{"formula": "hydroxylated m-HfO2(-111) termination (per nm²: 2.3 terminal OH, 2.3 μ-OH, 2.3 H2O)", "case": "Hf atom (in C6H19HfN3; bonded to 3 N, and to 3 O of the surface) of reacted Hf(NMe2)4 (split into C6H19HfN3 (with H from the slab, on Hf and O) and C2H7N (with H from the slab, with no bond to the surface)), coverage 0.76 per nm²", "xc": "HSE06 ΔSCF on r2SCAN+rVV10 geometries", "remark": "its lab check passed, but had no case like this; other products may be lower; less sure for a transition metal in a compound", "Hf 4f7/2 binding energy shift relative to the substrate peak [eV]": -0.01}